Simulation summary

Q: What does DFT (r2SCAN) give for Y2PdAs2 [P63mc]?
A: The real dielectric function ε1(633 nm) is 4.2 and the imaginary relative permittivity (2nk) at 633 nm is 17.